Within r2SCAN, a Zn atom (bonded to 4 O; 3.80 Å from the defect) at an O vacancy holding two H (charge 0; as two H on metals; the missing O was bonded to 2 In and 1 Ga; nearest metals Ga at 1.7 Å, In at 2.0 Å, In at 2.4 Å, Ga at 3.3 Å and Zn at 3.8 Å) in low-density amorphous InGaZnO4 (4.75 g/cm³) (remark: such values missed their lab check; a learned potential made the glass) is found to have a quadrupole coupling C_Q of ⁶⁷Zn of -26.8 MHz and a field-gradient asymmetry η of 0.78.

Within rev-vdW-DF2//r²SCAN+rVV10, the reaction HfCp(NMe2)3 → Hf(C5H5)(NMe2)2* + NMe2* (HfCp(NMe2)3 = (cyclopentadienyl)tris(dimethylamido)hafnium) at a full inhibitor layer of methanesulfonic acid (bound by MeSO3H → CH3SO3* + ½ H2; 5.4 per nm²) on bare copper(111) (1.48 nm² supercell) (remark: not checked against measurements; a lower path may exist; a surface atom is drawn up, over an unknown barrier; an inhibitor lifts off the surface, over an unknown barrier; an unconfirmed saddle; includes a rearrangement of the surface; the inhibitors move aside, over an unknown barrier; the reference layer relaxed to a lower form) is found to have a transition-state energy (relative to the separated reactants) of 0.90 eV, an activation barrier (from the adsorbed state) of 1.53 eV and a shift of the transition-state energy by the inhibitor (inhibited less uninhibited surface, each at its best site) of 1.10 eV.

Within PBE0-D3(BJ)//ωB97X-D3(BJ), the gas-phase dissociation SiMe3(vinyl) → SiMe3 + C2H3 (remark: not checked against measurements) is found to have a bond dissociation energy at 0 K of 4.12 eV.

a supported Ni_4 cluster on bare GaN(10-10) (not reacted with the substrate) was studied in r²SCAN+rVV10 (remark: this method missed its lab check), where its energy of the heaped or upright form less the flat-lying form equals 1.01 eV.

The reaction O-SiMe3* + AlCl3 → O-AlCl2* + SiMe3Cl (inhibitor's displacement; following O-H* + SiMe3(NMe2) → O-SiMe3* + HNMe2; the grafted Si is bonded to one O of the surface) on α-cristobalite SiO2(101) with 4.9 single silanols per nm² (1.63 nm² cell) was studied in transition-state theory on rev-vdW-DF2//r²SCAN+rVV10 (remark: not checked against measurements; a higher saddle may lie on the way; other bonds change too), where its log10 of the rate of crossing the barrier in s⁻¹ (from the gas at 1 Torr, per free site, 300 °C) equals 1.2, its log10 of the rate of crossing the barrier in s⁻¹ (from the gas at 1 Torr, per free site, 400 °C) equals 1.1, its log10 of the rate constant of crossing the barrier in s⁻¹ (from the adsorbed state, 100 °C) equals -4.5, its log10 of the rate constant of crossing the barrier in s⁻¹ (from the adsorbed state, 200 °C) equals -1.0, its log10 of the rate constant of crossing the barrier in s⁻¹ (from the adsorbed state, 300 °C) equals 1.3 and its log10 of the rate constant of crossing the barrier in s⁻¹ (from the adsorbed state, 400 °C) equals 2.9.

Within ωB97M-V//ωB97X-D3(BJ), the gas-phase EI fragmentation SeCl(NCO) + e⁻ → [Se(NCO)]⁺ + Cl + 2e⁻ (remark: not checked against measurements) is found to have a thermochemical threshold energy at 0 K of 11.52 eV.

The reaction HfCp(OMe)3 → Hf(C5H5)(OMe)2* + OMe* (HfCp(OMe)3 = (cyclopentadienyl)trimethoxohafnium) at a full inhibitor layer of acetic acid (bound by AcOH → C2H3O2* + ½ H2; 7.6 per nm²) on bare ruthenium(0001) (1.57 nm² surface unit cell, gas-phase pressure of 10 Pa) was studied in transition-state theory on rev-vdW-DF2//r²SCAN+rVV10 (remark: not checked against measurements; from a constrained structure, not a true saddle; the inhibitors move aside, over an unknown barrier; with estimated vibrations), where its Arrhenius activation energy of the reaction from the adsorbed state (250 °C) equals 4.44 eV, its log10 of the rate constant of the reaction from the adsorbed state in s⁻¹ (250 °C) equals -33.7 and its log10 of the reaction probability per collision (250 °C) equals -48.8.

One He atom in Ga2O3 in the amorphous state was studied in r²SCAN+rVV10 (remark: not checked against measurements; a learned potential made the glass), where its barrier to permeation (highest point of the easiest path through the glass, relative to the free gas, median over 5 cells) equals 1.39 eV, its barrier to permeation with zero-point energy (highest point of the easiest path through the glass, relative to the free gas, median over 5 cells) equals 1.47 eV, its barrier to diffusion (highest point of the easiest path through the glass, relative to the lowest site, median over 5 cells) equals 1.31 eV and its barrier to diffusion with zero-point energy (highest point of the easiest path through the glass, relative to the lowest site, median over 5 cells) equals 1.34 eV.